r²SCAN predicts that the (111) facet of tungsten molybdenum oxide WMoO6 [Amm2] has a specific surface energy of 0.56 J/m².

r²SCAN gives the (010) facet of titanium aluminum nitride Ti3AlN [Cmcm] a specific surface energy of 2.27 J/m².

r²SCAN gives an AgSbTe(201) slab [C2/m] a specific surface energy of 0.21 J/m².

r²SCAN gives the (102) facet of Co2Be intermetallic [I4/mmm] a specific surface energy of 2.65 J/m².

r²SCAN gives the (10-1) surface of Na6ScNb3Si6O24 [P1] a specific surface energy of 1.02 J/m².

r²SCAN predicts that the (0001) facet of titanium vanadium carbide TiV2C2 [R-3m] has a specific surface energy of 2.70 J/m².

r²SCAN predicts that the (101) facet of Ho6TlGa2 intermetallic [Immm] has a specific surface energy of 1.18 J/m².

r²SCAN predicts that the (001) surface of BaGeO3 [P212121] has a specific surface energy of 0.42 J/m².

r²SCAN+rVV10 predicts that the (11-1) surface of GeC6P2H18Cl4 [P21/c] has a specific surface energy of 0.15 J/m².

r²SCAN gives a Sr7MgMn4Fe4O24(10-10) slab [R3m] (remark: perhaps lowered by a distortion) a specific surface energy of 1.10 J/m².

r²SCAN gives a pyrochlore Lu2Hf2O7(111) slab [Fd-3m] (remark: perhaps lowered by a distortion) a specific surface energy of 1.47 J/m².

r²SCAN+rVV10 predicts that the (21-30) facet of hafnium nickel antimonide Hf5NiSb3 [P63/mcm] (without spin polarization) has a specific surface energy of 1.58 J/m².

r²SCAN gives the (10-10) surface of InAlN2 [P3m1] a specific surface energy of 1.48 J/m².

r²SCAN+rVV10 predicts that the (100) facet of indium aluminum nitride In2AlN3 [I-4m2] has a specific surface energy of 1.94 J/m².

r²SCAN predicts that a K2MgSiO4(201) slab [Pca21] has a specific surface energy of 0.91 J/m².

r²SCAN+rVV10 predicts that the (211) surface of Ga2SiS [I-42d] has a specific surface energy of 0.92 J/m².